First-principles data

compound, space group, method, "near-Fermi-level density of states (DOS, window half-width ≈ 0.4 eV) [states/eV per atom]"
Sc6AsS5, C2/m, BEEF-vdW, 0.525